| crystal | symmetry | case | theory | remark | result |
|---|---|---|---|---|---|
| Mo-Ir-Zn compound Mo$_2$IrZn | P4/mmm | on the lattice of Fe2IrZn | SevenNet-0 (machine-learned potential) | - | wavenumber of the lowest-lying optical phonon at the Brillouin zone centre (negative if imaginary) 134.9 cm-1 |
| CuFe2IO6 | R3 | - | HISS | - | wavenumber of the lowest-lying optical phonon at the Brillouin zone centre (negative if imaginary) 50.89 cm-1 |
| Hg$_2$Cd$_3$S$_4$Se | R3m | - | GGA-PBEsol | - | wavenumber of the lowest-lying optical phonon at the Brillouin zone centre (negative if imaginary) 20.69 cm-1 |
| Mn-Zn-Sn compound MnZnSn | P4/nmm | - | HISS | not the ground state | wavenumber of the lowest-lying optical phonon at the Brillouin zone centre (negative if imaginary) 67.04 cm-1 |
| Ta-Mo compound Ta$_4$Mo$_3$ | R$\bar{3}$m | - | GGA-PBEsol | - | wavenumber of the lowest-lying optical phonon at the Brillouin zone centre (negative if imaginary) 121.8 cm-1; phonon-induced electrical resistivity parallel to the basal plane at 300 K 8.053 μΩ·cm; c-axis ρ$_e$-ph at 300 K 8.536 μΩ·cm; electron-phonon interaction constant lambda 0.320; conduction-electron mean free path at 300 K 11.69 nm |
| Ti2Ga | Cmcm | - | PET-MAD-S 1.6 (machine-learned potential) | - | wavenumber of the lowest-lying optical phonon at the Brillouin zone centre (negative if imaginary) 101.8 cm-1 |
| GaSiCN | P3m1 | on the lattice of AlSiCN | GGA-PBEsol | - | wavenumber of the lowest-lying optical phonon at the Brillouin zone centre (negative if imaginary) 192.5 cm-1; mean clamped-ion dielectric constant 6.202; static refractive index n(0) averaged over directions 2.490; extraordinary minus ordinary refractive index 0.040 |
| Hf-Bi compound Hf$_2$Bi | I4/mmm | - | r²SCAN | - | wavenumber of the lowest-lying optical phonon at the Brillouin zone centre (negative if imaginary) 56.06 cm-1 |
| Ge3Sn2S5Se5 | P3m1 | - | rVV10 | - | wavenumber of the lowest-lying optical phonon at the Brillouin zone centre (negative if imaginary) 13.92 cm-1 |
| L12 CrNi$_3$ | Pm$\bar{3}$m | +2% uniaxial strain along [001], other dimensions held | r²SCAN | - | wavenumber of the lowest-lying optical phonon at the Brillouin zone centre (negative if imaginary) 208.3 cm-1 |
| magnesium zinc oxide (Mg$_3$ZnO$_4$) | Pmm2 | - | GGA-PBEsol | - | wavenumber of the lowest-lying optical phonon at the Brillouin zone centre (negative if imaginary) 90.80 cm-1; isotropic average of the lattice thermal conductivity tensor at 300 K 25.03 W m⁻¹ K⁻¹; average lattice thermal conductivity of the isotopically pure crystal at 300 K 25.86 W m⁻¹ K⁻¹ |
| L12 Ni$_3$Ge | Pm$\bar{3}$m | -4.5% biaxial strain in the (111) plane | CHGNet 0.3.0 (machine-learned potential) | - | wavenumber of the lowest-lying optical phonon at the Brillouin zone centre (negative if imaginary) 26.71 cm-1 |
| Hg$_4$BeSeTe$_4$ | R3m | - | PET-OMAD-S (machine-learned potential) | - | wavenumber of the lowest-lying optical phonon at the Brillouin zone centre (negative if imaginary) 13.65 cm-1 |
| Ti-Cu compound TiCu$_3$ | I4/mmm | on the lattice of TiAl3 | GGA-PBEsol | - | wavenumber of the lowest-lying optical phonon at the Brillouin zone centre (negative if imaginary) 49.82 cm-1 |
| Ti-Ru-Co-Ga compound TiRuCoGa | F$\bar{4}$3m | at 8 GPa | r²SCAN | - | wavenumber of the lowest-lying optical phonon at the Brillouin zone centre (negative if imaginary) 242.9 cm-1 |
| hafnium aluminum carbide (HfAlC$_2$) | P4/mmm | - | r²SCAN | - | wavenumber of the lowest-lying optical phonon at the Brillouin zone centre (negative if imaginary) 191.7 cm-1 |